First-principles data

Calculations on PuSbOSe2 (space group P4/nmm) with r2SCAN+rVV10 yield a nearest neighbours (Pu–O) of 2.34 Å and a nearest neighbours (Sb–Se) of 2.60 Å.
With DFT-r2SCAN, we obtain for orthorhombic HfTiB3 (space group Cmcm, No. 63) a nearest neighbours (B–B) of 1.80 Å, a nearest neighbours (Ti–B) of 2.38 Å and a nearest neighbours (Hf–B) of 2.48 Å.